V2Te2O9 (space group Fdd2), (010) slab, O termination above O and V, from the bulk band edges
functional: HSE06 hybrid DFT
ionization potential: 9.29 eV

Bi3SbTe6 (space group P21/m), (001) surface, ending in Te over Bi and Te, from the bulk band edges
functional: r2SCAN+rVV10
ionization potential: 4.93 eV

LaMg2NbN4 (space group Pmn21), (010) surface, ending in Mg2N2 over N, from the bulk band edges
functional: r2SCAN meta-GGA
ionization potential: 4.86 eV

BaAuSeF (space group Cmme), (111) surface, ending in half a plane of Au over Se, from the bulk band edges
functional: HSE06 hybrid DFT
ionization potential: 5.47 eV

CuMn(PO4)2 (space group P21/m), (010) slab, O termination above O, CuMnP2O4 and 2 O, from the bulk band edges
functional: r2SCAN meta-GGA
ionization potential: 7.63 eV

SrCuScTe2S (space group Cmcm), (130) slab, Cu termination above SrS, from the bulk band edges
functional: r2SCAN meta-GGA
ionization potential: 4.28 eV

GaAlN2 (space group P3m1), (11-20) slab, GaAlN2 termination above GaAlN2, from the bulk band edges
functional: HSE06 hybrid DFT
ionization potential: 6.51 eV

C12H24MgO2 (space group P-1), (010) surface, ending in H (out of H2C) over H (out of 4 H), H, half a plane of C, half a plane of C, 3 H (out of 4 H), H, HC (out of H2C) and H2C, from the bulk band edges
functional: r2SCAN+rVV10
ionization potential: 3.50 eV